Within r2SCAN+D3(BJ)-ATM, Sc4O4I3Br [Cm] is found to have an E_f of -3.0 eV/atom.
La2 Se3 [C2/m, no. 12] was studied in r2SCAN, where its E_f equals -2.3 eV/atom. In the lab, La2 Se3 (cubic, I-43d) shows a formation enthalpy of -933 kJ/mol (298 K).
Hf2SnBiSb2 [Cm] was studied in MACE-MPA-0 (machine-learned potential), where its E_f equals -0.3 eV/atom.
Ca1 Ni1 Si2 [R-3m, no. 166] was studied in HSE06, where its E_f equals -0.6 eV/atom.